Simulation summary

Within r2SCAN+rVV10, Li2IBr·2H2O (Pmm2) is found to have a hole mass (along a) of 0.36 m_e, a hole mass (along c) of 3.1 m_e and a hole mass (along b) of 8.3 m_e.
CsZr$_{2}$(PO$_{4}$)$_{3}$ (CsZP) (R$\bar{3}$c) was studied in DFT (r2SCAN), where its hole mass (in the ab plane) equals 8.1 m_e and its hole mass (along c) equals 7.7 m_e.
AlOBr (aluminum oxide bromide) (Pca2$_{1}$) was studied in r2SCAN+rVV10, where its hole mass (along a) equals 0.87 m_e, its hole mass (along c) equals 1.3 m_e and its hole mass (along b) equals 9.9 m_e.
HfZr2Ni4Bi2Sb2 (I-42m) was studied in DFT (r2SCAN), where its hole mass (in the ab plane) equals 0.97 m_e and its hole mass (along c) equals 1.1 m_e.